Calculated properties

r2SCAN+rVV10 gives La3 Sb2 Y1 [Immm] a position of the reflectivity dip of 410 nm and a dip reflectivity R_dip of 37 %.
HSE06 predicts that Br6 Cs1 Sc1 Sr1 [P-31c] has a calculated minimum direct energy gap of 4.97 eV and a calculated electronic band gap Eg with SOC included of 4.87 eV.
r2SCAN predicts that Sr2Ag5In5 [Pmmm] has an imaginary part of the interband dielectric function at 3 eV of 8.5 and an imaginary part of the interband dielectric function at 5 eV of 3.8.
r2SCAN predicts that Hf1 Ir1 [Cmcm] has a density of states at the Fermi level with spin-orbit coupling of 0.32 per eV per atom and an E_coh (SOC) of 7.26 eV atom⁻¹.
r2SCAN predicts that SrCa2F7 [Cm] has a shear modulus of 36.1 GPa, a modulus of elasticity of 94.1 GPa, a Poisson's ratio ν of 0.30, a density of 3.74 g/cc, a hydrostatic bulk modulus of 78.6 GPa and a universal anisotropy index A^U of 0.30.
r2SCAN predicts that Al1 Si2 Yb2 [P4/mbm] has an unscreened Drude plasma frequency ħω_p of 2.66 eV, a lowest plasmon energy ħω_pl of 15.29 eV, a solar absorptance at zero transmittance of 48 %, a luminous transmittance of a 10 nm thick film of 29 %, a width of the hyperbolic region of 0.00 eV and an interband ε2 averaged over 800–2500 nm of 31.
r2SCAN predicts that C2 S1 Sn1 Ti4 [P-6m2] has an interband ε2 averaged over 800–2500 nm of 34.
r2SCAN gives C2 La1 Ru1 [Amm2] an imaginary part of the interband dielectric function at 0.5 eV of 1.4, an imaginary part of the interband dielectric function at 0.75 eV of 3.9, an imaginary part of the interband dielectric function at 1 eV of 15, an imaginary part of the interband dielectric function at 1.25 eV of 18, an imaginary part of the interband dielectric function at 1.5 eV of 20 and an imaginary part of the interband dielectric function at 2 eV of 15.
r2SCAN gives La5Pt4Au [Immm] a D(EF) of 0.49 per eV per atom.
r2SCAN + SOC gives Ag1 Ca1 Cl5 Zn1 [C2/c] an energy separation of the spin-split valence bands of 0.00 meV, a VB spin-splitting coefficient α of 0.00 eV Å, a spin-orbit-induced spin splitting in the conduction band of 0.00 meV and a SOC-induced spin-splitting parameter α (conduction band) of 0.00 eV Å.
r2SCAN predicts that As2 Eu1 Rh2 [I4/mmm] has an elastic modulus c11 of 170 GPa, an elastic modulus c12 of 74.5 GPa, an elastic modulus c13 of 62.9 GPa, an elastic modulus c33 of 84.4 GPa, an elastic modulus c44 of 13.4 GPa and an elastic modulus c66 of 83.2 GPa.
r2SCAN predicts that Cu1 Eu1 O7 P2 [P-1] has a shortest P–O distance of 1.49 angstrom, a shortest Cu–O distance of 2.02 angstrom and a shortest Eu–O distance of 2.39 angstrom.
r2SCAN+rVV10 shifted to the HSE06 gap gives Br1 Cl1 F1 La1 [R3m] a long-wavelength refractive index of 1.82, an electronic dielectric constant of 3.31, a refractive index n (λ = 589 nm) of 1.85, a double refraction at long wavelengths of 0.026, a birefringence at a wavelength of 589 nm of 0.026 and a constringence of 37.
HSE06 gives As2 In1 O8 Y1 [I-4m2] a calculated E_gap of 4.50 eV.
r2SCAN predicts that Hf7B6C3 [Cmmm] has a L* of 75, a color coordinate a* of 0.00, a CIELAB b* of 2 and a metric chroma C*ab of 2.
r2SCAN+rVV10 predicts that C22H26N4O2S2 [P-1] has an E_form of -0.15 eV atom⁻¹.